First-principles data

Task: estimate the r2SCAN meta-GGA result for an O atom (bonded to 2 Ga; to 3 Ga without the defect; 3.17 Å from the defect) at an O vacancy (charge 0; the missing O was bonded to 3 Ga; nearest metals Ga at 1.3 Å, Ga at 1.7 Å, Ga at 3.0 Å, Ga at 3.2 Å and Ga at 3.3 Å) in amorphous Ga2O3 (remark: such values missed their lab check; a learned potential made the glass; includes a lasting rearrangement of the glass).
Answer: ¹⁷O C_Q -4.80 MHz and asymmetry parameter of the nuclear quadrupole interaction 0.85